Computed values

compound  symmetry  case  theory  remark  result
β-silicon nitride  -  B-C pair (B_Si–C_N), N site, CN = 3 (Si), d_avg = 1.73 Å, M = 0 μB (q = +2), 1 μB (q = +1)  DD-r2SCAN  such values missed their lab check  vertical emission energy for radiative electron capture at charge state +2 4.20 eV; vertical absorption energy for exciting a valence band electron to the defect at charge +2 2.75 eV
α-quartz SiO2  P3221  P on Si's site next to a vacancy of Si, net spin 1 μB at charge -2 and 0 μB at charge -3, in a metastable form at charge -3  DD-r2SCAN  one charge is never the lowest (negative U); an unsure charge correction; such values missed their lab check  vertical emission energy for radiative electron capture at charge state -2 1.62 eV; vertical defect-to-conduction-band transition energy, initial charge -3 5.12 eV; vertical photoluminescence energy for hole capture at charge -3 5.46 eV; vertical absorption energy for exciting a valence band electron to the defect at charge -2 8.96 eV